Computed values

Crystal, Space group, System, Functional, Remark, Energy relative to the unstrained cell [meV/atom], "Mean in-plane stress, positive in tension [GPa]"
trigonal Sn3S2Se4, P-3m1, +1.5% biaxial strain in the (0001) plane, PET-OMAD-S+D3(BJ) (machine-learned potential), doubtful: it relaxed to a cell whose proportions differ from the given one's by over 8%, 3.162, 1.424
cubic Cs2NaRhF6, Fm-3m, +4.5% biaxial strain in the (001) plane, CHGNet 0.3.0 (machine-learned potential), -, 8.373, 1.592